DFT results

CoPSe (P2_13, #198) by CAM-B3LYP -> calculated bandgap 4.32 eV
Cs2NiH5 (P4/mmm) by DFT-PBEsol -> E_form -0.19 eV per atom
NiIn2O4 (nickel indium oxide) (Imma, #74) by DFT (r2SCAN) -> highest spin moment of any atom 1.658 μB, optical transition energy (median) 6.676 eV
Se2S (P1, #1), (001)-plane biaxial strain: -1.2% by r²SCAN+rVV10 -> volume 28.9 Å³/atom
Sr-Au-Sn compound SrAu3Sn (P4/nmm, #129) by DFT-PBEsol -> bulk modulus K 74 GPa
SnPAs2 (R3m, #160) by rVV10 -> C13 25.79 GPa, C33 36.46 GPa, C44 9.56 GPa, ν (Hill average) 0.351
CdZrN2 (cadmium zirconium nitride) (I4_1/amd, #141) by BEEF-vdW (remark: without LO-TO splitting) -> top zone-centre optical mode 490 cm-1
GeS2 (I-42d), -1.5% uniaxial strain along [001] by PET-OMat-S (machine-learned potential) -> elastic strain energy 0.233 meV/atom, uniaxial stress (tension positive) -0.201 GPa
Cu-Rh-Ni-Al compound CuRhNi2Al2 (Amm2, #38) by DFT-PBEsol -> near-Fermi-level density of states (DOS, window half-width ≈ 0.2 eV) 0.494 states/eV per atom
Li2Ti7Nb6O30 (lithium titanium niobium oxide) (P3, #143), uniaxial strain ∥ [1-100]: -4.5% by PET-OMat-S+D3(BJ) (machine-learned potential) -> volume 11.7 Å³/atom
Ba2Sr2Se3Te (I4/mmm, #139), external pressure of 8 GPa by hybrid DFT (HSE06) -> unit cell dimension a 6.282 angstrom, unit-cell edge length c 12.44 angstrom, mass density 5.508 g/cm3, average nearest-neighbour interatomic distance 3.077 angstrom, minimum distance from Ba to its nearest neighbors 3.111 angstrom, longest Ba bond length in the first coordination shell 3.141 angstrom
3C-SiC (F-43m), +1% biaxial strain in the (111) plane by AM05 -> lowest q = 0 optical phonon frequency ν_opt (minus sign if imaginary) 769.0 cm-1, average high-frequency dielectric constant 7.097, orientationally averaged refractive index in the long-wavelength limit 2.664, birefringence n∥ − n⊥ relative to the optic axis -0.017; vs lab value: unstrained SiC (3C, F-43m): electronic permittivity = 6.52 (300 K); unstrained SiC (hexagonal (synthetic moissanite), P63mc): size of the birefringence = 0.043 (single crystal, at 589 nm); unstrained SiC (β, F-43m): refractive index = 2.647 (at 589 nm)
BTe3O3F15 (P6_3/m, #176), (0001)-plane biaxial strain: +1.5% by PBEsol+D3(BJ) -> electron band mass 1.83 m_0
Na3SbO4 (I-43m, #217) by DFT-PBEsol -> E_form -1.52 eV per atom; vs lab value: Na3SbO4 (phase not stated): formation enthalpy = -352 kcal/mol (298 K)
Cs-K-Mg-Pb compound CsKMgPb (Ama2, #40) by SCAN+rVV10 -> near-Fermi-level density of states (DOS, window half-width ≈ 0.2 eV) 0.332 states/eV per atom
In3Ga5Se5S3 (P3m1, #156), (0001)-plane biaxial strain: -1.5% by rev-vdW-DF2 -> electron band mass 0.12 m_0